Calculated properties

FeSi (P63/mmc), started as wurtzite | MACE-MPA-0 (machine-learned potential) | energy relative to the P213 structure: 729.4 meV/atom
CO (Fm-3m) | r²SCAN50 (remark: doubtful: it includes the strain energy of another functional's geometry) | energy relative to the P213 structure: 3568 meV/atom